[r2SCAN shifted to the HSE06 gap] FeGeSe in P21/c, No. 14: refractive index extrapolated to infinite wavelength = 4.07, electronic contribution to the dielectric constant = 16.6, real part of the complex refractive index at 589 nm = 4.84, Δn(λ → ∞) = 0.251, double refraction for 589 nm light = 0.668, threshold energy for direct absorption of 1 per micrometer = 1.53 eV
[r2SCAN+rVV10 shifted to the HSE06 gap] C6H3N5 in P21/c, No. 14: refractive index extrapolated to infinite wavelength = 1.86, electronic contribution to the dielectric constant = 3.47, real part of the complex refractive index at 589 nm = 1.94, Δn(λ → ∞) = 0.501, double refraction for 589 nm light = 0.590, νd = 15
[r2SCAN shifted to the HSE06 gap] CsNa2BN2 in I4/mmm, No. 139: refractive index extrapolated to infinite wavelength = 1.87, electronic contribution to the dielectric constant = 3.49, real part of the complex refractive index at 589 nm = 1.92, Δn(λ → ∞) = 0.144, double refraction for 589 nm light = 0.155, νd = 26
[r2SCAN shifted to the HSE06 gap + SOC] LiUNbO6 in P21/c: refractive index extrapolated to infinite wavelength = 2.04, electronic contribution to the dielectric constant = 4.15, real part of the complex refractive index at 589 nm = 2.10, Δn(λ → ∞) = 0.036, double refraction for 589 nm light = 0.004, νd = 22
[r2SCAN shifted to the HSE06 gap] CuMgScS3 in P21/m, No. 11: refractive index extrapolated to infinite wavelength = 2.63, electronic contribution to the dielectric constant = 6.93, real part of the complex refractive index at 589 nm = 2.87, Δn(λ → ∞) = 0.119, double refraction for 589 nm light = 0.224, threshold energy for direct absorption of 1 per micrometer = 2.51 eV
[r2SCAN+rVV10 shifted to the HSE06 gap] C6H5ClN6 in Pc, No. 7: refractive index extrapolated to infinite wavelength = 1.80, electronic contribution to the dielectric constant = 3.25, real part of the complex refractive index at 589 nm = 1.85, Δn(λ → ∞) = 0.300, double refraction for 589 nm light = 0.335, νd = 22
[r2SCAN+rVV10 shifted to the HSE06 gap] C30H28F4N12O6 in P-1, No. 2: refractive index extrapolated to infinite wavelength = 1.66, electronic contribution to the dielectric constant = 2.77, real part of the complex refractive index at 589 nm = 1.69, Δn(λ → ∞) = 0.178, double refraction for 589 nm light = 0.193, νd = 32
[r2SCAN+rVV10 shifted to the HSE06 gap] K2PdBr4F2 in C2/m: refractive index extrapolated to infinite wavelength = 2.13, electronic contribution to the dielectric constant = 4.52, real part of the complex refractive index at 589 nm = 2.47, Δn(λ → ∞) = 0.520, double refraction for 589 nm light = 0.939, threshold energy for direct absorption of 1 per micrometer = 2.36 eV